Calculated properties

At the PET-MAD-S 1.6 (machine-learned potential) level, a Ga-on-Si substitution (next to 2 Si, 3 Ti and 4 Zr) in ZrTiSi₂ in Pmn2₁ (1 in every 16 substituted) shows a substitution energy E_sub of 0.47 eV.
According to LDA, a neutral vacancy on the Ga sublattice (4-fold site) in Mg₂Ga₃AlO₈ in Imm2 (28-atom simulation cell, with respect to the elemental phases) has a formation energy E_f of 10.66 eV.